DFT results

Calculations on Be2AlAsSe2 in Pmn2_1, orthorhombic with r2SCAN+rVV10 yield a density-of-states mass of the holes of 1.12 mₑ, a holes' distance to the next band at their edge of 1.01 eV and a holes' least distance to the next band, among the states near their edge of 0.60 eV. With DFT-r2SCAN, we obtain for α-ZrNI in Pmmn a density-of-states mass of the holes of 0.69 mₑ, a holes' distance to the next band at their edge of 0.25 eV, a holes' least distance to the next band, among the states near their edge of 0.17 eV and a mean electron mass within the layers of 0.31 mₑ. With DFT-r2SCAN, we obtain for Pd2SBr2 in I4_1/amd, tetragonal a density-of-states mass of the holes of 2.393 mₑ and a holes' distance to the next band at their edge of 0.00 eV. With DFT-PBE, we obtain for potassium yttrium sulfide (KYS2) in R-3m, rhombohedral a density-of-states mass of the holes of 1.80 mₑ and a holes' distance to the next band at their edge of 0.00 eV. With DFT-r2SCAN, we obtain for GaGeS in R-3m a density-of-states mass of the holes of 1.55 mₑ, a holes' distance to the next band at their edge of 0.00 eV, a holes' least distance to the next band, among the states near their edge of 0.00 eV and a mean electron mass within the layers of 0.17 mₑ. Calculations on Li2YBiS4 in R-3m with DFT-PBE yield a density-of-states mass of the holes of 3.402 mₑ and a holes' distance to the next band at their edge of 0.71 eV. With DFT-r2SCAN, we obtain for lithium copper hafnium selenide (LiCuHfSe3) in Cmc2_1, orthorhombic a density-of-states mass of the holes of 1.88 mₑ, a holes' distance to the next band at their edge of 0.25 eV, a holes' least distance to the next band, among the states near their edge of 0.09 eV and a limited density-of-states mass of the electrons of 1.17 mₑ. With DFT-r2SCAN, we obtain for NaTl2ScBr6 in Fm-3m a density-of-states mass of the holes of 8.045 mₑ, a holes' distance to the next band at their edge of 0.50 eV, a ratio of the heavier carrier's mean mass to the lighter one's of 1.93 and a mean mass of the heavier carrier of 3.08 mₑ.